Task: estimate the r2SCAN+rVV10//rev-vdW-DF2 result for the reaction RuO(EtCp)* → RuO* + (EtCp)* on Ru(0001) (remark: the same calculation in rev-vdW-DF2 missed its lab check; DFT didn't follow the whole path).
Answer: activation energy from the adsorbed reactant 1.14 eV

Task: estimate the r2SCAN+rVV10//rev-vdW-DF2 result for cyclo[C(C)CCHCHCH]* -> CHCHCHC(C)C* on Ni/Si-terminated NiSi(111) (remark: the same calculation in rev-vdW-DF2 missed its lab check; the surface itself rearranges).
Answer: activation energy from the adsorbed reactant 1.95 eV

Task: estimate the rev-vdW-DF2 result for CH₃CH₂CHC(a) → CH₃CHCHC(a) + H(a) on Al₃Sc(111)-Al/Sc (remark: this method missed its lab check).
Answer: activation energy from the adsorbed reactant 0.61 eV

Q: What does rev-vdW-DF2 give for the reaction HCOOH* → HCO* + OH* on Mo(110) precovered with 5.3 Br per nm² (1.12 nm² cell) (remark: this method missed its lab check on clean surfaces' barriers; the layer rearranges into a higher form than its reference, and a lower one may exist)?
A: The activation energy from the adsorbed reactant is 0.26 eV, the reverse barrier referenced to the products adsorbed separately is 1.62 eV and the transition-state energy relative to that on the clean surface, both referenced to the gas phase is 0.66 eV.

Task: estimate the RPBE//rev-vdW-DF2 result for surface decomposition of SiCl₃I* to SiCl₃* + I* on the Si termination of NiSi₂(111) (remark: the reactant is unbound in this method, so this means little).
Answer: activation energy from the adsorbed reactant 0.72 eV

Task: estimate the optB88-vdW//rev-vdW-DF2 result for the elementary step Ti(NH)Br₂* → TiBr₂* + NH* on TiN(100) with mixed N/Ti termination (remark: the same calculation in rev-vdW-DF2 missed its lab check; the saddle has no imaginary mode on a rigid slab; the barrier may be too low, as DFT didn't follow the whole path).
Answer: activation energy from the adsorbed reactant 2.62 eV

Q: What does RPBE//rev-vdW-DF2 give for the reaction star-C4* → CCC* + C* on Rh(211) (star-C4: three bare carbon atoms around a fourth)?
A: The activation energy from the adsorbed reactant is 0.45 eV.

Task: estimate the RPBE//rev-vdW-DF2 result for the reaction SiClCH3* → CH3* + SiCl* on Ni-terminated δ-Ni2Si(100) (axes b < a < c).
Answer: activation energy from the adsorbed reactant 0.77 eV